Computed values

According to LAK with a full core hole on r2SCAN geometries, an O atom (neighbours Ga at 1.90 Å (which has 4 O), Ga at 2.03 Å (5 O), In at 2.11 Å (4 O)) in amorphous InGaZnO₄ generated with a cooling rate of 3 K/ps (no defects, quench #1, broadening = 1 eV, energy calibrated to expt. ZnO peak) (remark: such values missed their lab check; a learned potential made the glass) has an onset of the O K-edge absorption (where the cross-section reaches 0.25 Mb) of 531.99 eV, a centroid of the O K-edge absorption (over 528 to 548 eV) of 538.35 eV, a peak energy of the O K-edge absorption (1st of 3 peaks) of 534.7 eV, a peak energy of the O K-edge absorption (2nd of 3 peaks) of 537.4 eV and a peak energy of the O K-edge absorption (3rd of 3 peaks) of 539.6 eV.